{"formula": "La₄InTe₃", "sg": "#139", "case": "(100) face, d_slab = 9.6 Å", "xc": "hybrid DFT (HSE06)", "work function [eV]": 3.07}
{"formula": "NiSb₂", "sg": "#205", "case": "(001) face, d_slab = 9.3 Å", "xc": "DFT (PBEsol)", "work function [eV]": 4.29}
{"formula": "ZrWSi", "case": "slab cut parallel to the (001) plane, film thickness ~8 Å, plane indexed on the ordered lattice", "xc": "DFT (LDA)", "work function [eV]": 4.39}
{"formula": "SrZn2GeSi", "sg": "I4mm", "case": "(100) surface, 6.5 Å film", "xc": "r2SCAN+SOC", "work function [eV]": 3.83}
{"formula": "BaPt4B4", "sg": "I4/m", "case": "(001) surface, 7.0 Å film", "xc": "DFT (r2SCAN)", "remark": "doubtful: the cells may differ in a second way, such as a distortion that only some of them made, so their differences needn't come from the stated change", "work function [eV]": 3.78}
{"formula": "YPtAg", "sg": "#63", "case": "(010) face, d_slab = 14.3 Å", "xc": "rev-vdW-DF2", "work function [eV]": 2.91}
{"formula": "Pt₅Ni₄", "case": "slab cut parallel to the (001) plane, approximately 8 Å thick, {210} in cubic notation, with copper replacing the outermost nickel", "xc": "hybrid DFT (HSE06)", "remark": "doubtful", "work function [eV]": 4.81}
{"formula": "Sr2CaAg3", "sg": "P-3m1", "case": "(10-10) surface, 9.3 Å film", "xc": "DFT (LDA)", "work function [eV]": 2.11}
{"formula": "BaYPt₂P₂", "sg": "#164", "case": "(11-20) face, d_slab = 8.2 Å", "xc": "r2SCAN+D3(BJ)-ATM+SOC", "work function [eV]": 3.61}
{"formula": "hexagonal close-packed Al", "case": "(10-11) face, d_slab = 6.5 Å", "expt.": "Al (Fm-3m): work function 4.1 eV (gate electrode metal)", "xc": "rev-vdW-DF2", "work function [eV]": 4.27}
{"formula": "MgAg₃Zn₃", "sg": "#176", "case": "(10-10) face, d_slab = 13.0 Å", "xc": "DFT (PBEsol)", "work function [eV]": 4.55}
{"formula": "SrGe", "case": "slab cut parallel to the (001) plane, slab thickness of about 10 Å", "xc": "DFT (LDA)", "work function [eV]": 3.24}
{"formula": "TaIr₃", "sg": "#166", "case": "(0001) face, d_slab = 11.1 Å", "xc": "HSE12s", "work function [eV]": 5.58}
{"formula": "CaScCu₂Ga₂", "sg": "#164", "case": "(11-20) face, d_slab = 8.6 Å", "xc": "DFT (PBEsol)", "work function [eV]": 4.04}
{"formula": "Ta₃Nb₂Au", "sg": "#123", "case": "(110) face, d_slab = 9.4 Å", "xc": "DFT (PBEsol)", "work function [eV]": 4.68}
{"formula": "MgAg2Zn", "sg": "Fm-3m", "case": "(110) surface, 9.0 Å film", "xc": "vdW-DF3-opt2", "work function [eV]": 4.54}
{"formula": "Ba₃Al₂GeSi", "case": "slab cut parallel to the (100) plane, film thickness ~11 Å, plane indexed on the ordered lattice", "xc": "vdW-DF2", "work function [eV]": 2.52}
{"formula": "D019 Ti₃Sn", "sg": "#194", "case": "(10-10) face, d_slab = 10.1 Å", "xc": "DFT (r2SCAN)", "work function [eV]": 4.34}
{"formula": "Ru₂Rh₂NiAl₅", "case": "slab cut parallel to the (110) plane, ca. 8 Å thick, outermost ruthenium exchanged for copper", "xc": "hybrid DFT (HSE06)", "work function [eV]": 4.84}
{"formula": "ScZrN₂", "sg": "#166", "case": "(11-20) face, d_slab = 11.2 Å", "xc": "DFT (PBEsol)", "work function [eV]": 2.66}
{"formula": "ZrNbGa", "sg": "#129", "case": "(100) face, d_slab = 9.6 Å", "xc": "optB88-vdW", "work function [eV]": 3.94}
{"formula": "W₄Mo₄Cr", "sg": "#69", "case": "(010) face, d_slab = 14.0 Å", "xc": "vdW-DF-C09", "work function [eV]": 4.00}
{"formula": "MgPt₅Ag₂", "sg": "#139", "case": "(100) face, d_slab = 9.8 Å", "xc": "r2SCAN+SOC", "work function [eV]": 4.90}
{"formula": "Ag₃Sn₄", "sg": "#12", "case": "(001) face, d_slab = 11.1 Å", "xc": "hybrid DFT (HSE06)", "work function [eV]": 4.13}